Computed values

At the HSEsol level, Bi₂S₃ (#166) shows a computed band gap of 1.01 eV. Experimentally, Bi2S3 (orthorhombic, Pnma) has a band gap of 1.25 eV.
At the r²SCAN level, TiZrMgO₅ (#38) ([100], [010] shear strain component = +4.5%) (remark: doubtful) shows a mean electron effective mass of 2.98 m_e.
According to GGA-PBEsol, Co₇Fe (#123) (-1% axial strain in the [100] direction) has a computed band gap of 0.00 eV.
At the r2SCAN+rVV10 level, SbB5P6 (Amm2) (on the lattice of AlB5P6) shows a density of states within about 0.4 eV of the Fermi level of 0.257 states/eV per atom.
At the LDA level, GaIn₂ScO₆ (#146) (-0.8% axial strain in the [112̄0] direction) shows a mean transverse strain of 0.296 %.
At the GGA-PBEsol level, a sheet of MoVS4 shows a density of states within about 0.2 eV of the Fermi level of 0.529 states/eV per atom.
According to GGA-PBEsol, Mg₃Sb₂ (#224) has a formation energy of -0.25 eV/atom. Experimentally, Mg3Sb2 (α, P-3m1) has a formation enthalpy of -71.74 kcal/mol (298 K).
At the HSE level, FeCsTe₂ (#15) shows a computed smallest direct gap of 1.710 eV and a largest spin moment on one atom of 3.574 μB.